First-principles data

r2SCAN+rVV10 run on Cs₃LaS₆Y₂ (No. 12) finished: volume per atom = 29.9 Å^3/atom
r2SCAN+rVV10 run on GeLaTe₃ (No. 14) finished: volume per atom = 32.6 Å^3/atom